At the r²SCAN level, monoclinic Hf3Sn2S8 (3 1 -1) (No. 12) (top layer S, then S and Hf) shows a surface energy of 0.38 J/m².

At the r²SCAN level, shandite-type Pd3Pb2Se2 (01-12) (top layer a half-occupied layer of PdPb2, then Se) shows a work function of 3.98 eV.